First-principles data

At the MACE-MPA-0 (machine-learned potential) level, cubic Li2Mg [Fd-3m] shows a formation energy per atom of 0.0 eV atom⁻¹.